Simulation summary

We ran r2SCAN+rVV10 on the band of the rock of CH3 bonded to N (mixed with the bend of NH bonded to Hf and N; the lower in wavenumber of 2 such; one mode per cell) at the reacting site after the step O-HfCl3* + Me2NNH2 → O-HfCl2(NHNMe2)* + HCl (earlier: HfCl4 binds at O-H and loses Cl as HCl) on (101) surface of α-cristobalite SiO2 with 4.9 Q³ silanols/nm² (1.6 nm² surface cell) (remark: the product may have lower forms) and found that its contrib. of named motion to band is 66 %. When the band of the bend of CH bonded to two C and Ru (the 5th highest in wavenumber of 7 such; one mode per cell) at the reacting site after the step Ru(chd)(CO)3 → Ru(chd)(CO)2* + CO (chd = 1,3-cyclohexadiene) on (0001) surface of β-Si3N4 bearing 6.0 NH2 and 6.0 NH per square nanometer (1.5 nm² surface cell) is calculated with r2SCAN+rVV10 (remark: the product may have lower forms), the contrib. of named motion to band is 69 %. When the band of the bend of CH bonded to two C and two Mo (mixed with the C-C stretch of CH bonded to two C and two Mo; the 3rd highest in wavenumber of 7 such; 2 modes per cell) at the reacting site after the step RuCp2 → Ru(C5H5)* + C5H5* on bare Mo(110) (1.1 nm² cell) is calculated with r2SCAN+rVV10 (remark: the product may have lower forms), the contrib. of named motion to band is 67 %.